First-principles data

We ran transition-state theory on HSE06-D3(BJ)//r²SCAN+rVV10 on the reaction O-H* + MoO2Br2 → O-MoO2Br* + HBr on amorphous WO3 with 4.1 OH per nm² (a model of tungsten's native oxide) (1.46 nm² cell, gas at 10 Pa) (remark: r2SCAN+rVV10 missed its lab check on sticking probabilities; one patch of a glass that a learned potential made) and found that its log10 of the net rate per site in s⁻¹, ignoring competing reactions (150 °C) is 1.3, its log10 of the net rate per site in s⁻¹, ignoring competing reactions (250 °C) is 0.8, its log10 of the net rate per site in s⁻¹, ignoring competing reactions (350 °C) is 0.5 and its log10 of the net rate per site in s⁻¹, ignoring competing reactions (450 °C) is 0.3.